Relaxed structures from a DFT study of an ordered monolayer of the thiol C8H18S (R-SH → RS* + ½ H2, R = octyl) on bare WC(0001), ending in W

They can include metastable forms, forms that only their symmetry keeps from distorting, and reference structures, such as a clean host or a free molecule. Many lattices were held, and may come from another functional. Learned potentials proposed many of the starting structures, and made any amorphous part.

A slab (31 C, 34 H, 2 S and 20 W atoms), relaxed in rev-vdW-DF2 with the first 15 atoms held:
87
Lattice="-5.0353 -5.8142 0 2.5176 -4.3607 0 0 0 42" pbc="T T F"
W -2.518 -7.268 1
W 0 -5.814 1
W -2.518 -4.361 1
W 0 -2.907 1
W 0 0 1
C -0.839 -7.268 2.416
C -3.357 -5.814 2.416
C -0.839 -4.361 2.416
C 1.678 -2.907 2.416
C -0.839 -1.454 2.416
W -2.518 -7.268 3.833
W 0 -5.814 3.833
W -2.518 -4.361 3.833
W 0 -2.907 3.833
W 0 0 3.833
C -3.353 -8.723 5.262
C -0.843 -7.266 5.259
C -3.354 -5.815 5.258
C -0.841 -4.359 5.253
C -0.838 -1.451 5.256
W -2.516 -10.172 6.685
W -2.516 -7.265 6.698
W 0.001 -5.814 6.673
W -2.522 -4.364 6.682
W 0.001 -2.905 6.676
C -3.349 -8.727 8.136
C -0.838 -7.262 8.125
C -3.345 -5.812 8.146
C -0.857 -4.365 8.084
C -0.843 -1.453 8.116
W -0.005 -5.766 9.481
W -2.498 -4.331 9.498
W 0.008 -2.952 9.478
W -0.009 -0.031 9.498
W -2.53 -7.268 9.58
S -0.71 -7.199 11.257
S 0.685 -1.518 11.293
C -0.835 -7.021 13.131
C 0.539 -1.701 13.124
H 0.554 -3.853 13.153
H -0.542 -1.591 13.312
H -2.899 -8.941 13.421
H -1.901 -6.895 13.365
H -0.308 -6.079 13.351
H -3.186 -4.781 13.398
H -3.987 -6.649 13.579
H -1.661 -3.921 13.564
C 1.066 -3.018 13.668
C -2.735 -3.863 13.819
C 0.851 -3.078 15.185
C -2.928 -3.829 15.338
H 0.947 -5.228 15.437
H -0.231 -2.998 15.402
H -1.489 -8.107 15.566
H -2.804 -5.967 15.631
H -3.728 -7.997 15.65
H -0.025 -0.047 15.663
H -1.269 -5.129 15.842
H -2.468 -2.91 15.751
C 1.41 -4.321 15.872
C -2.352 -5.049 16.054
C 1.182 -4.302 17.384
C -2.583 -5.022 17.564
H 0.099 -4.216 17.59
H -1.224 -2.08 17.685
H -3.667 -4.932 17.766
H 1.635 -3.385 17.807
H -2.484 -7.162 17.862
H 0.309 -1.244 17.916
H -2.128 -4.107 17.99
H -0.946 -6.337 18.097
C -0.776 -1.161 18.111
C -2.031 -6.246 18.292
C 1.496 -5.492 19.62
C -2.282 -6.22 19.8
H 0.412 -5.405 19.811
H -0.909 -3.284 19.936
H -3.366 -6.133 19.985
H 1.945 -4.577 20.046
H -2.157 -8.375 20.101
H -1.834 -5.307 20.232
H 0.623 -2.438 20.206
C -0.466 -2.359 20.338
H -0.638 -7.519 20.41
C -1.73 -7.449 20.519
H -0.672 -2.33 21.42
H -1.961 -7.43 21.596

A slab (31 C, 34 H, 2 S and 20 W atoms), relaxed in rev-vdW-DF2 with the first 15 atoms held:
87
Lattice="-5.0353 -5.8142 0 2.5176 -4.3607 0 0 0 42" pbc="T T F"
W -2.518 -7.268 1
W 0 -5.814 1
W -2.518 -4.361 1
W 0 -2.907 1
W 0 0 1
C -0.839 -7.268 2.416
C -3.357 -5.814 2.416
C -0.839 -4.361 2.416
C 1.678 -2.907 2.416
C -0.839 -1.454 2.416
W -2.518 -7.268 3.833
W 0 -5.814 3.833
W -2.518 -4.361 3.833
W 0 -2.907 3.833
W 0 0 3.833
C -3.353 -8.722 5.263
C -0.843 -7.267 5.258
C -3.356 -5.817 5.259
C -0.841 -4.36 5.253
C -0.837 -1.451 5.258
W -2.518 -7.269 6.697
W -5.034 -5.814 6.688
W 0.001 -5.812 6.673
W -2.522 -4.365 6.679
W 0.001 -2.906 6.677
C -3.349 -8.728 8.146
C -0.835 -7.262 8.12
C -3.349 -5.819 8.143
C -0.854 -4.359 8.081
C -0.838 -1.455 8.124
W -0.005 -5.778 9.473
W -2.506 -4.322 9.488
W 0.01 -2.954 9.485
W -0.001 -0.027 9.509
W -2.536 -7.256 9.569
S -0.655 -7.204 11.291
S 0.609 -1.58 11.349
H -2.779 -8.337 12.848
C -3.697 -7.758 13.028
H -1.594 -3.436 12.965
C -0.026 -7.248 13.08
H 0.898 -5.299 13.09
H -2.726 -5.862 13.275
H 0.594 -2.598 13.514
H -0.735 -7.869 13.649
C 0.186 -5.88 13.708
H -0.76 -5.312 13.711
C -3.473 -6.478 13.807
H -4.411 -5.891 13.809
C 0.698 -6.036 15.149
H -0.853 -2.213 15.135
H -2.083 -7.3 15.257
C -3.036 -6.739 15.25
H 1.59 -4.073 15.409
H -2.152 -4.792 15.58
H -3.776 -7.4 15.74
H 0.003 -6.691 15.709
C 0.866 -4.729 15.927
H -0.093 -4.178 15.936
C -2.879 -5.463 16.076
H -3.84 -4.915 16.085
C 1.324 -4.971 17.368
H -0.226 -1.149 17.355
H -1.467 -6.27 17.498
C -2.433 -5.73 17.512
H -2.851 -8.83 17.725
H 0.61 -5.656 17.864
H -1.577 -3.775 17.864
H -3.152 -6.415 17.997
C 1.47 -3.705 18.213
H 0.503 -3.167 18.244
C -2.29 -4.464 18.356
H -3.258 -3.928 18.38
H -4.656 -5.994 19.597
C 1.939 -3.993 19.641
H -0.866 -5.292 19.745
C -1.822 -4.74 19.785
H -2.223 -7.846 20.027
H 1.223 -4.678 20.13
H -0.968 -2.764 20.122
H -2.54 -5.417 20.283
C -2.927 -8.551 20.495
C -1.649 -3.472 20.62
H 1.15 -2.21 20.626
H -0.095 -7.319 20.767
H -2.54 -8.793 21.498
H -1.234 -3.693 21.616

A slab (31 C, 34 H, 2 S and 20 W atoms), relaxed in rev-vdW-DF2 with the first 15 atoms held:
87
Lattice="-5.0353 -5.8142 0 2.5176 -4.3607 0 0 0 42" pbc="T T F"
W -2.518 -7.268 1
W 0 -5.814 1
W -2.518 -4.361 1
W 0 -2.907 1
W 0 0 1
C -0.839 -7.268 2.416
C -3.357 -5.814 2.416
C -0.839 -4.361 2.416
C 1.678 -2.907 2.416
C -0.839 -1.454 2.416
W -2.518 -7.268 3.833
W 0 -5.814 3.833
W -2.518 -4.361 3.833
W 0 -2.907 3.833
W 0 0 3.833
C -3.357 -8.719 5.253
C -0.837 -7.27 5.259
C -3.355 -5.809 5.259
C -0.84 -4.364 5.263
C -0.842 -1.453 5.257
W -2.512 -7.266 6.68
W -0.002 -5.815 6.686
W -2.517 -4.361 6.698
W 2.516 -4.36 6.674
W -0.002 -2.907 6.678
C -3.356 -8.706 8.083
C -0.843 -7.276 8.143
C -3.361 -5.814 8.123
C -0.834 -4.37 8.146
C -0.842 -1.456 8.12
W -2.554 -7.27 9.488
W 0.022 -5.828 9.506
W 2.483 -4.341 9.468
W 0.028 -2.935 9.49
W -2.511 -4.33 9.575
S -3.477 -5.911 11.246
S -1.471 -2.782 11.373
H 1.83 -3.522 13
C -3.894 -6.104 13.052
H -1.988 -4.48 13.06
C -1.443 -3.53 13.101
H 0.637 -1.27 13.077
H -1.774 -8.367 13.341
H -0.376 -3.747 13.275
C -2.254 -9.336 13.566
H -2.944 -6.184 13.604
H -0.546 -6.709 13.91
H 1.042 -5.966 14.068
C -2.005 -2.573 14.139
C -2.49 -9.476 15.073
H 1.925 -4.554 15.268
H 0.916 -2.24 15.303
H -2.512 -7.366 15.533
H -4.042 -5.321 15.572
H -2.423 -4.094 15.63
C -1.88 -3.133 15.563
C -3.127 -8.261 15.745
H -0.82 -3.377 15.767
H -0.938 -6.295 16.457
C 0.125 -6.54 16.644
H 0.667 -5.578 16.567
C -3.249 -8.443 17.257
H 1.121 -3.489 17.471
H -2.26 -8.727 17.662
H 0.256 -1.15 17.678
H -3.129 -6.341 17.759
C -3.757 -7.218 18.014
C -2.235 -2.723 18.065
H -2.799 -3.67 18.167
H -1.174 -2.988 18.24
H -1.243 -5.844 18.978
H 0.374 -5.141 19.009
C -0.176 -6.094 19.138
C -3.747 -7.423 19.53
H 0.671 -2.492 19.779
H -2.721 -7.674 19.852
H 2.273 -4.499 20.029
H -3.62 -5.326 20.097
C -4.246 -6.209 20.308
C 0.02 -6.595 20.569
H -0.54 -7.54 20.705
H -1.434 -2.492 20.723
H -4.224 -6.382 21.396
H -1.49 -5.328 21.506
H 0.151 -4.643 21.534
C -0.424 -5.581 21.622
H -0.279 -5.966 22.643

A slab (17 C, 17 H, 1 S and 12 W atoms), relaxed in rev-vdW-DF2 with the first 9 atoms held:
47
Lattice="-2.5176 -4.3607 0 2.5176 -4.3607 0 0 0 42" pbc="T T F"
W 0 -5.814 1
W 0 -2.907 1
W 0 0 1
C -0.839 -4.361 2.416
C 1.678 -2.907 2.416
C -0.839 -1.454 2.416
W 0 -5.814 3.833
W 0 -2.907 3.833
W 0 0 3.833
C -0.839 -4.359 5.262
C 1.679 -2.908 5.258
C -0.84 -1.454 5.258
W 0.001 -5.815 6.68
W 2.516 -4.361 6.681
W 0.001 -2.906 6.683
C -0.83 -7.264 8.119
C 1.672 -5.812 8.119
C -0.84 -4.359 8.136
W 0.013 -5.837 9.501
W 2.494 -4.361 9.497
W 0.011 -2.891 9.489
S -0.861 -4.353 11.242
H 0.998 -2.73 12.833
C -0.883 -3.755 13.01
H -1.528 -2.863 12.955
C 0.502 -3.426 13.536
H -1.389 -4.54 13.597
H 1.125 -4.341 13.557
H -0.189 -6.154 14.879
C 0.411 -2.803 14.934
H -0.207 -1.885 14.878
C -0.756 -6.82 15.559
H -0.136 -3.488 15.611
H -0.147 -7.741 15.654
H -1.499 -5.231 16.825
C -0.896 -6.155 16.929
H 1.027 -5.158 16.93
C 0.436 -5.817 17.595
H 1.038 -2.457 17.596
H 1.035 -6.743 17.707
H -0.309 -4.217 18.842
C 0.275 -5.149 18.961
H 2.225 -4.17 19.014
H -0.33 -5.803 19.616
C 1.608 -4.837 19.638
H -0.327 -1.397 19.809
H 1.463 -4.347 20.614

A slab (17 C, 17 H, 1 S and 12 W atoms), relaxed in rev-vdW-DF2 with the first 9 atoms held:
47
Lattice="-2.5176 -4.3607 0 2.5176 -4.3607 0 0 0 42" pbc="T T F"
W 0 -5.814 1
W 0 -2.907 1
W 0 0 1
C -0.839 -4.361 2.416
C 1.678 -2.907 2.416
C -0.839 -1.454 2.416
W 0 -5.814 3.833
W 0 -2.907 3.833
W 0 0 3.833
C -0.839 -4.36 5.272
C 1.678 -2.908 5.267
C -0.84 -1.455 5.267
W 0.001 -5.815 6.686
W 2.517 -4.361 6.686
W -0.001 -2.909 6.686
C 1.672 -2.899 8.121
C -0.828 -1.456 8.122
C -0.838 -4.36 8.159
W 0.037 -5.847 9.503
W 2.474 -4.344 9.5
W 0.009 -2.891 9.503
S -0.978 -4.596 11.31
H 0.415 -2.476 11.782
C -0.146 -3.242 12.364
H 1.587 -4.452 12.711
H -0.994 -2.737 12.854
C 0.795 -3.964 13.311
H 0.245 -4.774 13.824
H -0.561 -6.585 13.855
C 1.428 -3.052 14.362
H -1.807 -4.216 14.645
H 0.636 -2.581 14.977
C -0.123 -8.186 15.259
H 1.876 -4.719 15.656
H 0.933 -6.471 16.061
C 0.432 -7.385 16.435
H -0.24 -4.134 16.66
H -0.405 -7.033 17.068
C -1.104 -3.832 17.285
H -1.589 -4.778 17.597
H -0.12 -2.15 18.21
C -0.601 -3.094 18.524
H 1.251 -4.226 18.753
H -1.465 -2.799 19.149
C 0.378 -3.922 19.355
H -0.1 -4.843 19.728
H 0.75 -3.361 20.227

A slab (17 C, 17 H, 1 S and 12 W atoms), relaxed in rev-vdW-DF2 with the first 9 atoms held:
47
Lattice="-2.5176 -4.3607 0 2.5176 -4.3607 0 0 0 42" pbc="T T F"
W 0 -5.814 1
W 0 -2.907 1
W 0 0 1
C -0.839 -4.361 2.416
C 1.678 -2.907 2.416
C -0.839 -1.454 2.416
W 0 -5.814 3.833
W 0 -2.907 3.833
W 0 0 3.833
C 1.678 -5.813 5.264
C -0.839 -4.361 5.265
C 1.678 -2.908 5.264
W -0.002 -5.817 6.685
W -2.514 -4.361 6.683
W -0.002 -2.905 6.685
C 1.684 -5.802 8.117
C -0.836 -4.363 8.144
C 1.679 -2.919 8.119
W 0.021 -5.829 9.498
W 2.5 -4.361 9.51
W 0.022 -2.898 9.501
S 0.5 -4.367 11.401
H -1.967 -4.079 11.569
C 2.179 -4.247 12.246
H 0.561 -1.789 12.65
H -0.425 -7.64 12.768
C -0.04 -1.041 13.194
H 1.541 -5.912 13.487
H -1.069 -4.149 14.148
C -1.821 -4.908 14.446
H -0.285 -6.411 14.612
H 2.495 -4.388 15.105
C -1.109 -6.008 15.23
H 0.717 -2.496 15.409
H 0.037 -4.585 16.384
C -0.546 -5.51 16.562
H -1.313 -2.417 16.631
H -1.383 -5.216 17.224
C 0.341 -6.526 17.278
H -0.217 -7.473 17.418
H 1.384 -5.075 18.493
C 0.849 -6.034 18.635
H 0.13 -2.906 18.709
H -0.016 -5.804 19.285
C -0.751 -2.675 19.332
H -1.276 -3.626 19.526
H -0.388 -2.29 20.299

A slab (37 C, 34 H, 2 S and 28 W atoms), relaxed in rev-vdW-DF2 with the first 21 atoms held:
101
Lattice="-7.5529 -7.2678 0 2.5176 -4.3607 0 0 0 42" pbc="T T F"
W -5.035 -8.721 1
W -2.518 -7.268 1
W -5.035 -5.814 1
W 0 -5.814 1
W -2.518 -4.361 1
W 0 -2.907 1
W 0 0 1
C -3.357 -8.721 2.416
C -5.874 -7.268 2.416
C -0.839 -7.268 2.416
C -3.357 -5.814 2.416
C -0.839 -4.361 2.416
C 1.678 -2.907 2.416
C -0.839 -1.454 2.416
W -5.035 -8.721 3.833
W -2.518 -7.268 3.833
W -5.035 -5.814 3.833
W 0 -5.814 3.833
W -2.518 -4.361 3.833
W 0 -2.907 3.833
W 0 0 3.833
C -5.873 -10.174 5.266
C -3.355 -8.72 5.269
C -5.873 -7.267 5.272
C -0.842 -7.269 5.272
C -3.356 -5.814 5.269
C -0.839 -4.361 5.266
C -0.84 -1.45 5.265
W -5.034 -8.721 6.689
W -7.551 -7.267 6.684
W -2.516 -7.269 6.691
W -5.034 -5.814 6.691
W 0 -5.811 6.684
W -2.519 -4.364 6.688
W -0.001 -2.904 6.678
C -3.359 -8.711 8.132
C -3.358 -5.827 8.132
C -0.844 -4.351 8.116
C 1.67 -2.913 8.125
C -0.834 -1.452 8.119
C -5.877 -7.272 8.156
C -0.838 -7.272 8.163
W -5.032 -8.759 9.508
W -2.53 -7.272 9.515
W -5.031 -5.776 9.506
W 0.023 -5.755 9.498
W -2.505 -4.406 9.513
W 2.472 -4.365 9.508
W 0.002 -2.908 9.467
S -5.646 -7.277 11.321
S -0.494 -7.25 11.321
H 1.852 -4.322 11.629
H -3.045 -7.329 11.747
C -7.294 -7.31 12.268
C -2.1 -7.278 12.342
H 0.139 -2.18 12.417
H -4.492 -5.033 12.637
H -4.747 -10.739 12.856
H -2.099 -6.301 12.854
C 0.176 -1.303 13.101
C -2.015 -8.482 13.263
H 0.554 -5.535 13.401
H -4.139 -8.564 13.647
H -6.458 -8.686 13.709
H -3.583 -4.085 13.829
C -1.051 -1.298 14.015
C -3.197 -8.57 14.23
H -1.264 -3.445 14.174
H -5.633 -6.36 14.463
H 1.512 -4.779 14.686
H -3.229 -7.666 14.87
C -1.155 -2.573 14.85
C -5.657 -5.46 15.109
H -0.747 -6.761 15.319
H -0.202 -2.731 15.396
H -5.262 -9.883 15.529
H -4.703 -5.473 15.669
C -2.306 -2.546 15.855
C -4.306 -9.926 16.09
H -2.506 -4.694 16.056
H -6.79 -7.723 16.275
H 0.32 -6.024 16.513
C -2.385 -3.808 16.712
H -4.309 -9.039 16.754
C -6.795 -6.836 16.939
H -1.96 -7.982 17.214
H -1.42 -3.958 17.236
H 1.155 -3.987 17.348
H -5.845 -6.878 17.505
C -3.516 -3.772 17.739
C 2.104 -4.033 17.915
H -3.704 -5.935 17.964
H -0.383 -1.844 18.121
H -0.868 -7.248 18.389
H -5.451 -10.414 18.576
C -3.584 -5.037 18.594
C -0.377 -0.945 18.759
H -2.659 -5.17 19.179
H -4.428 -5.005 19.301
H 1.278 -5.37 19.44
H 0.538 -0.985 19.374

A slab (37 C, 34 H, 2 S and 28 W atoms), relaxed in rev-vdW-DF2 with the first 21 atoms held:
101
Lattice="-5.0353 5.8142 0 -2.5176 -7.2678 0 0 0 42" pbc="T T F"
W -2.518 -4.361 1
W -5.035 -2.907 1
W -2.518 -1.454 1
W -5.035 0 1
W 0 0 1
W -2.518 1.454 1
W -5.035 2.907 1
C -3.357 -5.814 2.416
C -3.357 -2.907 2.416
C -5.875 -1.454 2.416
C -0.839 -1.454 2.416
C -3.357 0 2.416
C -5.875 1.454 2.416
C -3.357 2.907 2.416
W -2.518 -4.361 3.833
W -5.035 -2.907 3.833
W -2.518 -1.454 3.833
W -5.035 0 3.833
W 0 0 3.833
W -2.518 1.454 3.833
W -5.035 2.907 3.833
C -3.354 -5.812 5.268
C -3.353 -2.91 5.263
C -5.875 -1.452 5.261
C -0.837 -1.452 5.26
C -3.358 -0.001 5.26
C -5.878 1.452 5.267
C -3.357 2.907 5.257
W -2.517 -7.266 6.687
W -2.516 -4.362 6.699
W -5.032 -2.907 6.677
W -2.517 -1.456 6.68
W -5.038 -0.001 6.686
W -2.518 1.454 6.679
W -5.037 2.91 6.679
C -3.352 -2.908 8.132
C -5.88 -1.45 8.125
C -0.843 -1.441 8.116
C -3.359 -0.011 8.11
C -5.876 1.448 8.15
C -3.352 2.91 8.096
C -3.355 -5.815 8.153
W -5.048 -2.899 9.458
W -2.534 -1.453 9.469
W -4.998 -0.048 9.516
W -2.548 1.446 9.476
W -4.994 2.948 9.478
W -5.027 5.773 9.516
W -2.532 -4.321 9.591
S -5.726 1.516 11.221
S -3.486 -5.851 11.253
H -3.078 3.266 12.406
H -3.98 -3.331 12.607
H -2.125 -2.38 12.877
C -4.694 -4.053 13.047
C -1.584 1.821 12.978
H -5.48 3.95 12.998
C -5.747 1.814 13.055
H -2.315 1.026 13.194
C -1.172 -2.594 13.399
H -4.71 1.617 13.375
H -6.397 1.032 13.477
H -3.235 -5.567 13.649
H -6.42 -2.055 14.03
H -4.743 -1.53 14.17
C -5.023 -3.653 14.486
C -5.496 -2.205 14.622
H -2.743 -0.769 14.755
C -1.353 -2.415 14.911
H -1.053 -0.281 14.909
H -3.271 2.933 14.904
H -4.126 -3.794 15.121
H -2.09 -3.149 15.284
C -1.8 -1.003 15.287
H -5.439 3.164 15.431
H -2.083 -6.007 15.764
H -5.427 0.308 15.872
C -5.73 -1.826 16.083
C -6.173 -0.383 16.31
H -6.482 -2.511 16.521
H -3.406 0.857 16.586
H -4.799 -2.008 16.654
H -1.721 1.37 16.675
C -1.997 -0.772 16.786
C -2.448 0.655 17.105
H -2.738 -1.492 17.183
H -1.053 -0.988 17.322
H -2.756 -4.236 17.528
H -6.103 2.104 17.662
C -6.371 -0.056 17.791
C -1.801 -4.438 18.042
H -7.1 -0.766 18.22
H -5.422 -0.239 18.328
H -4.057 2.567 18.386
H -4.887 -4.158 18.487
C -2.614 0.943 18.597
C -3.088 2.37 18.874
H -3.329 0.22 19.031
H -1.949 -4.238 19.115
H -1.654 0.763 19.114
H -3.213 2.555 19.952

A slab (37 C, 34 H, 2 S and 28 W atoms), relaxed in rev-vdW-DF2 with the first 21 atoms held:
101
Lattice="-7.5529 -7.2678 0 2.5176 -4.3607 0 0 0 42" pbc="T T F"
W -5.035 -8.721 1
W -2.518 -7.268 1
W -5.035 -5.814 1
W 0 -5.814 1
W -2.518 -4.361 1
W 0 -2.907 1
W 0 0 1
C -3.357 -8.721 2.416
C -5.874 -7.268 2.416
C -0.839 -7.268 2.416
C -3.357 -5.814 2.416
C -0.839 -4.361 2.416
C 1.678 -2.907 2.416
C -0.839 -1.454 2.416
W -5.035 -8.721 3.833
W -2.518 -7.268 3.833
W -5.035 -5.814 3.833
W 0 -5.814 3.833
W -2.518 -4.361 3.833
W 0 -2.907 3.833
W 0 0 3.833
C -3.358 -8.723 5.259
C -5.876 -7.267 5.259
C -0.84 -7.267 5.259
C -3.356 -5.815 5.263
C -0.84 -4.36 5.259
C 1.679 -2.907 5.26
C -0.84 -1.455 5.264
W -5.037 -8.719 6.683
W -7.552 -7.267 6.685
W -2.518 -7.268 6.685
W -5.037 -5.815 6.684
W -0.001 -5.814 6.686
W -2.517 -4.359 6.686
W 0.001 -2.908 6.686
C -5.874 -10.171 8.12
C -3.361 -8.719 8.119
C -5.876 -7.266 8.122
C -0.84 -7.267 8.124
C -3.358 -5.816 8.134
C -0.836 -4.361 8.126
C -0.836 -1.454 8.136
W -5.02 -11.593 9.508
W -5.028 -8.734 9.467
W -2.513 -7.282 9.503
W -5.074 -5.808 9.507
W -0.015 -5.818 9.503
W -2.505 -4.344 9.499
W 0.011 -2.917 9.505
S -3.36 -5.808 11.225
S -0.829 -1.451 11.237
H -0.196 -4.844 13.029
H -2.057 -6.299 13.141
C -3.047 -5.823 13.066
C -0.942 -1.692 13.088
H -1.317 -2.725 13.174
H -3.431 -9.879 13.288
H -2.967 -4.757 13.335
H -4.421 -7.466 13.358
H 0.092 -1.648 13.468
C 0.632 -5.051 13.735
C -4.116 -6.535 13.874
H 1.149 -4.088 13.896
C -5.334 -5.666 14.197
H -2.46 -9.022 14.5
H -3.646 -6.851 14.826
H -0.432 -6.567 14.838
H -1.706 -4.351 14.942
H -6.625 -7.21 15.016
C 0.054 -5.593 15.048
H -5.484 -9.476 15.082
C -6.17 -6.253 15.337
C -0.97 -4.668 15.703
H 0.87 -5.818 15.762
C -4.734 -9.679 15.872
H -0.48 -3.739 16.047
H -4.277 -8.699 16.109
H -5.49 -6.511 16.173
H -2.095 -6.315 16.53
H -3.583 -4.286 16.533
C -1.72 -5.327 16.862
H 1.635 -3.913 16.894
H 0.35 -1.725 16.922
C -5.431 -10.214 17.124
C -2.895 -4.498 17.377
H -1.017 -5.539 17.692
H -2.534 -3.512 17.726
C 1.091 -1.98 17.704
H -4.67 -10.437 17.896
H -5.962 -8.295 17.961
H -4.037 -6.166 18.139
H -3.042 -8.491 18.168
C -3.679 -5.183 18.498
H -0.151 -3.473 18.699
C 0.373 -2.531 18.934
C -2.344 -8.713 18.992
H -2.996 -5.398 19.341
H -0.373 -1.819 19.324
H -2.006 -7.749 19.406
H 1.088 -2.745 19.746
H -2.91 -9.236 19.779
